optB86b-vdW predicts that Sc3Au2Al3Zn in Cm (remark: doubtful: it includes the strain energy of another functional's geometry) has a formation energy referenced to the C2/m phases of Sc3Au2Zn4 and Sc3Au2Al4 of -11.26 meV/atom.
rVV10 gives Ta2Sn3S2Se8 in P3m1 a D(E) averaged from about 0.4 eV below to about 0.4 eV above EF of 0.347 states/eV per atom.